We ran HSE on K2SBrCl5 [I4mm] and found that its atomic volume is 27.5 Å³ per atom.
When Fe9PtPd2 [P-3m1] is calculated with MACE-MPA-0 (machine-learned potential), the atomic volume is 13.0 Å³ per atom.
We ran PET-OMat-S (machine-learned potential) on V2MoO6 [P42/mnm] (remark: doubtful: it relaxed to a cell whose proportions differ from the given one's by over 8%) and found that its atomic volume is 10.8 Å³ per atom.
When BaPbMgF6 [Cmcm] is calculated with GGA-PBEsol, the atomic volume is 14.1 Å³ per atom.